First-principles data

Calculations on Ni5Cu (P-6m2) (+1.5% biaxial (0001) strain at constant perpendicular cell length) with DFT-LDA yield a total magnetic moment per atom of 0.45 Bohr magnetons per atom. Calculations on BaMoSe3 (P63/mmc) with HSE12s yield a total magnetic moment per atom of 0.32 Bohr magnetons per atom. Calculations on VZrPtS6 (P3m1) (on the lattice of HfZrPtS6) with r2SCAN+D3(BJ) yield a total magnetic moment per atom of 0.11 Bohr magnetons per atom. Calculations on AgErS2 (R-3m) with PBEsol+SOC yield a total magnetic moment per atom of 0.68 Bohr magnetons per atom. Calculations on PuRh2Si2 (I4/mmm) (+3% biaxial strain in the (100) plane, other dimensions held) with DFT (r2SCAN) (remark: not the ground state) yield a total magnetic moment per atom of 1.11 Bohr magnetons per atom. With rVV10, we obtain for V2Cr2Al5 (Immm) (+2% biaxial (001) strain at constant perpendicular cell length) a total magnetic moment per atom of 0.21 Bohr magnetons per atom. Calculations on Rh5PtNi4 (P3m1) (-3.6% strain applied along the [0001] axis) with HSE12 (remark: doubtful: the cells may be in different spin or electronic states, so their differences needn't come from the stated change) yield a total magnetic moment per atom of 0.91 Bohr magnetons per atom. Calculations on HfTaTi2O8 (C2/m) with MS-B86bl yield a total magnetic moment per atom of 0.08 Bohr magnetons per atom. Calculations on YInMn2O7 (Imma) with hybrid DFT (HSE06) yield a total magnetic moment per atom of 0.55 Bohr magnetons per atom. With DFT-LDA, we obtain for Mn3N2 (I4/mmm) (+3% uniaxial strain along [001]) (remark: not the ground state) a total magnetic moment per atom of 1.28 Bohr magnetons per atom. With HSE12s, we obtain for Ti2Cr6C4AsP3 (Cm) a total magnetic moment per atom of 0.98 Bohr magnetons per atom. With rev-vdW-DF2, we obtain for a sheet of CrAsS4 a total magnetic moment per atom of 0.32 Bohr magnetons per atom. With rVV10, we obtain for CoRu2Sb (Fm-3m) a total magnetic moment per atom of 0.63 Bohr magnetons per atom. With DFT (r2SCAN), we obtain for U2Co3Si (P63/mmc) a total magnetic moment per atom of 0.39 Bohr magnetons per atom. With hybrid DFT (HSE06), we obtain for La2Ni2O5 (C2/c) (at 6 GPa) a total magnetic moment per atom of 0.22 Bohr magnetons per atom. With DFT-LDA, we obtain for Ir5CoAl4 (P4/mmm) (under biaxial strain of +1% in the (001) plane) a total magnetic moment per atom of 0.27 Bohr magnetons per atom. With rev-vdW-DF2, we obtain for Cu2NCl (P-6m2) a total magnetic moment per atom of 0.20 Bohr magnetons per atom. Calculations on La2NiPtO6 (C2/m) (parallel (FM) spin order) with PBEsol+U yield a total magnetic moment per atom of 0.20 Bohr magnetons per atom. With DFT (r2SCAN), we obtain for TaRuCoGa (F-43m) (+2% biaxial strain in the (111) plane) a total magnetic moment per atom of 0.25 Bohr magnetons per atom. Calculations on MgTaCo2 (Fm-3m) (on the lattice of MgZrCo2) with DFT-LDA yield a total magnetic moment per atom of 0.17 Bohr magnetons per atom. Calculations on Pd2CoSn (F-43m) with hybrid DFT (HSE06) yield a total magnetic moment per atom of 0.47 Bohr magnetons per atom. With HISS, we obtain for VCu3 (P63/mmc) (remark: not the ground state) a total magnetic moment per atom of 0.73 Bohr magnetons per atom. With rMS-RPBEl, we obtain for ZrWCoSi2 (I-4m2) a total magnetic moment per atom of 0.36 Bohr magnetons per atom. Calculations on PuCo3 (R-3m) (under biaxial strain of +0.5% in the (0001) plane) with DFT-LDA (remark: doubtful) yield a total magnetic moment per atom of 0.44 Bohr magnetons per atom. Calculations on Mn3B4 (Immm) (under biaxial strain of -1% in the (010) plane) with DFT (PBEsol) yield a total magnetic moment per atom of 0.62 Bohr magnetons per atom. With DFT-LDA, we obtain for FeIr4In3 (P4/mmm) (under biaxial strain of -1.2% in the (001) plane) a total magnetic moment per atom of 0.48 Bohr magnetons per atom. Calculations on Rh2Ni7 (Fmmm) with PBEsol+SOC yield a total magnetic moment per atom of 0.67 Bohr magnetons per atom. Calculations on Mn3Co4Sn (P4/mmm) with SOGGA yield a total magnetic moment per atom of 1.63 Bohr magnetons per atom. With DFT (PBEsol), we obtain for WNiCoCu (F-43m) (remark: doubtful) a total magnetic moment per atom of 0.25 Bohr magnetons per atom. Calculations on NiGaSn2O6 (R3) with DFT (PBEsol) yield a total magnetic moment per atom of 0.14 Bohr magnetons per atom. Calculations on Mn5ZnGa4 (P4/mmm) (under biaxial strain of +1.6% in the (001) plane) with DFT (r2SCAN) yield a total magnetic moment per atom of 1.40 Bohr magnetons per atom. With PBEsol+SOC, we obtain for L12 UAl3 (remark: not the ground state) a total magnetic moment per atom of 0.44 Bohr magnetons per atom.